dried a-SiO₂ substrate with strained Si exposed at the surface and free OH at 1.4 groups/nm², reaction GeCl4 → GeCl3* + Cl*, surface cell area 1.45 nm²
functional: optB88-vdW//r2SCAN+rVV10
remark: not checked against measurements; one patch of a glass that a learned potential made; the slab has a lower form
reaction energy before product desorption, relative to the separated reactants: -1.02 eV

Hf₂Si₂O₅N₂ (amorphous), reaction Si-N + NH3 → Si-NH2 + H-N of one molecule with one Si-N bond, at one 1.78 Å bond picked for a low transition state and for a low product, with the attacked Si bonded to 3 O and 1 N, and the leaving N to 3 Si at angles of 116° and 120° to the bond
functional: PBE0-D3(BJ) on r2SCAN+rVV10 geometries
remark: the same calculation in r2SCAN+rVV10 missed its lab check on reaction energies; a learned potential made the glass; other bonds change too; the search is unsure in glasses with a metal
energy of the product minus that of the free molecule plus the empty glass: -1.54 eV

otherwise clean GaAs(001)-β2(2×4) surface, reaction AsH2* + H* → AsH* + H2(g) (elimination from an adsorbed fragment; the group's H leaves with the other site's H) at a threefold atom at the trench's edge and the dimer atom that it bears (Ga-AsH2 and As-H), 2.55 nm² supercell
functional: HSE06-D3(BJ)//r2SCAN+rVV10
remark: not checked against measurements
energy change of reaction to the separated products at the most favorable site identified: 0.82 eV

clean GaN (101̄0), reaction H2O(g) → OH* + H* (dissociative adsorption; OH goes to the Ga atom and H to the N atom) at two bonded surface atoms (bare Ga and bare N), 1.32 nm² supercell
functional: rev-vdW-DF2//r2SCAN+rVV10
remark: not checked against measurements
E_rxn (product vs. separated reactants): -2.27 eV

the reaction CH3N(C)CH2C(CH)O* → CH3N(C)CH2CO* + CH* on Ni(111)
functional: r2SCAN+rVV10//rev-vdW-DF2
remark: not checked against measurements
reaction energy relative to isolated adsorbed species, without coadsorbate interactions: 0.21 eV

clean silicon (001) surface with the 2×1 reconstruction, reaction SbH3(g) → SbH2* + H* (dissociative adsorption) at facing atoms of two dimer rows (bare Si and bare Si), cell area 2.36 nm²
functional: rev-vdW-DF2//r2SCAN+rVV10
remark: not checked against measurements; a state with two lone dangling bonds may have a lower, spin-polarized form
energy change on forming the product from the separated reactants: -2.05 eV

reaction of adsorbed Hf(NH₂)I₄ to give adsorbed Hf(HI)(NH)I₃ on a slab of HfN(100) terminated by Hf/N
functional: r2SCAN+rVV10//rev-vdW-DF2
remark: this method puts whole depositions too far uphill; the program warned about an electronic state
reaction energy relative to isolated adsorbed species, without coadsorbate interactions: 1.55 eV

bare Mo(110) slab, reaction MoO2Cl2 → MoO2Cl* + Cl* at a full inhibitor layer of trimethoxy(phenyl)silane (bound by SiPh(OMe)3 → SiC9H13O3* + ½ H2; 1.3 per nm²), surface cell area 1.54 nm²
functional: optB88-vdW//r2SCAN+rVV10
remark: not checked against measurements
reaction energy before product desorption, relative to the separated reactants: -4.75 eV

bare (001) face of TiSi₂ in the C54 structure (Strukturbericht notation), reaction Hf(NMe2)4 → Hf(NMe2)3* + NMe2* (Hf(NMe2)4 = tetrakis(dimethylamido)hafnium) at a full inhibitor layer of pyridine (bound by pyridine → C5H4N* + H*; 3.8 per nm²), surface cell area 1.57 nm²
functional: optB88-vdW//r2SCAN+rVV10
remark: not checked against measurements; the inhibitors move aside, over an unknown barrier; the slab has a lower form
reaction energy before product desorption, relative to the separated reactants: 0.84 eV

reaction NH₂* → NH* + H* on Ru/Si-terminated CsCl-type RuSi(110)
functional: r2SCAN+rVV10//rev-vdW-DF2
remark: not checked against measurements
reaction energy relative to isolated adsorbed species, without coadsorbate interactions: -0.07 eV

AlH₃–N(CH₃)₃ bond cleavage in adsorbed AlH₃(N(CH₃)₃), leaving AlH₃* and N(CH₃)₃*, on the Al/Sc-terminated (111) surface of Al₃Sc
functional: rev-vdW-DF2
remark: this method puts whole depositions too far uphill
reaction energy relative to isolated adsorbed species, without coadsorbate interactions: -0.04 eV

loss of one H atom from adsorbed CH₂CCH to the Cu(111) surface, leaving CHCCH* and H*
functional: RPBE//rev-vdW-DF2
remark: not checked against measurements
reaction energy relative to isolated adsorbed species, without coadsorbate interactions: 0.65 eV

Cl atom transfer from adsorbed SiHCl to the Si-terminated (112) surface of tetragonal WSi₂, leaving SiH*
functional: rev-vdW-DF2
remark: not checked against measurements
reaction energy relative to isolated adsorbed species, without coadsorbate interactions: -0.32 eV

Si(001)-2×1 with H background coverage around the reaction site and one P atom just beneath that site, reaction Cl* + H* → HCl(g) (recombinative desorption) at neighbouring atoms of two dimers in one row (Si-Cl and Si-H), 2.36 nm² supercell
functional: RPBE//r2SCAN+rVV10
remark: not checked against measurements
E_rxn to fully separated products: 1.59 eV
reaction energy with products still adsorbed: 1.75 eV
energy cost of desorbing the gaseous product from the surface: -0.15 eV

surface step NH₂* + O* ⟶ NH* + OH* on Mo₃Si(110) terminated by Si
functional: RPBE//rev-vdW-DF2
remark: not checked against measurements
reaction energy relative to isolated adsorbed species, without coadsorbate interactions: 0.23 eV

loss of one Cl atom from adsorbed MoCl₅ to the surface, forming MoCl₄* and Cl*, on Si-terminated Mo₅Si₃(110)
functional: rev-vdW-DF2
remark: this method puts whole depositions too far uphill; a bond is so stretched that an adsorbate may be little more than its pieces
reaction energy relative to isolated adsorbed species, without coadsorbate interactions: -1.13 eV

elementary step CH₂C(CH₂)NC(CH₃)NC(CH₂)CH₂* → CH₂C(CH)NC(CH₃)NC(CH₂)CH₂* + H* on the Ni-terminated (100) surface of δ-Ni₂Si (axes b < a < c)
functional: r2SCAN+rVV10//rev-vdW-DF2
remark: not checked against measurements
reaction energy relative to isolated adsorbed species, without coadsorbate interactions: 0.54 eV

otherwise pristine Si(001)-2×1 surface except for one Ge atom located just underneath the site, reaction PH2* → PH* + H* (decomposition of an adsorbed fragment; the group's H moves to a surface Si atom that is two bonds from its site, and its P atom bonds to a surface Si atom that is bonded to its site) at the two atoms of one dimer (Si-PH2 and Si-H), 2.36 nm² supercell
functional: RPBE//r2SCAN+rVV10
remark: not checked against measurements; a bare dimer is flat rather than buckled in some state
reaction energy, E(products) − E(reactants): 0.22 eV
reaction energy to the product, at the best site found: -0.56 eV

Cu₂O(100) with 5.6 bridging OH/nm² (model of native copper oxide), reaction Ru(EtCp)2 → C14H17Ru* + H* (by C-H scission, and then H2O leaves to the gas; Ru(EtCp)2 = bis(ethylcyclopentadienyl)ruthenium) at a full inhibitor layer of (dimethylamino)trimethylsilane (bound by SiMe3(NMe2) + H* → SiC3H9* + C2H7N; 2.8 per nm²), surface cell area 1.43 nm²
functional: optB88-vdW//r2SCAN+rVV10
remark: not checked against measurements; a surface atom is drawn up, over an unknown barrier
reaction energy before product desorption, relative to the separated reactants: 1.55 eV
reaction energy from the separated reactants to the separated products: 2.86 eV

surface reaction CF₃CO(ads) → CF₃(ads) + CO(ads) on Rh(111) at an initial CO coverage of 4.0 nm⁻², supercell area of 1.01 nm²
functional: r2SCAN+rVV10//rev-vdW-DF2
remark: not checked against measurements; the slab's lower magnetic state isn't used
reaction energy relative to isolated adsorbed species, without coadsorbate interactions: -0.76 eV

amorphous Y2Si2O7, reaction Y-O + H2O → Y-OH + H-O of one molecule with one Y-O bond, at one 2.32 Å bond picked for a low transition state, with the attacked Y bonded to 8 O, and the leaving O to 1 Si and 2 Y at angles of 100° and 163° to the bond
functional: PBE0-D3(BJ) on r2SCAN+rVV10 geometries
remark: the same calculation in r2SCAN+rVV10 missed its lab check on reaction energies; a learned potential made the glass; other bonds change too; the search is unsure in glasses with a metal; the attacked bond doesn't fully break
energy of the product minus that of the free molecule plus the empty glass: -1.53 eV

HCl(a) → Cl(a) + H(a) dissociation step on the Ru(0001) facet
functional: optB88-vdW//rev-vdW-DF2
remark: not checked against measurements
reaction energy relative to isolated adsorbed species, without coadsorbate interactions: -1.92 eV

the reaction Ni(PF3)3* → Ni(PF3)2* + PF3* on Ni/Si-terminated NiSi(111)
functional: optB88-vdW//rev-vdW-DF2
remark: this method puts whole depositions too far uphill
reaction energy relative to isolated adsorbed species, without coadsorbate interactions: -0.46 eV

step Al(acac)I_ads → Al(acac)_ads + I_ads on the Al/Ni-terminated NiAl(110) slab, acac: acetylacetonate
functional: optB88-vdW//rev-vdW-DF2
remark: this method puts whole depositions too far uphill
reaction energy relative to isolated adsorbed species, without coadsorbate interactions: 0.21 eV